First-principles data

low-density amorphous InGaZnO₄ (4.75 g/cm³), O atom (bonded to 3 In; 3.05 Å from the defect) at interstitial H (charge +1; as a hydroxyl; nearest metals Zn at 2.4 Å, Ga at 2.5 Å, Ga at 2.6 Å, In at 2.8 Å and In at 3.0 Å) by r2SCAN (remark: such values missed their lab check; a learned potential made the glass; includes a lasting rearrangement of the glass) → quadrupole coupling C_Q of ¹⁷O 5.59 MHz, field-gradient asymmetry η 0.42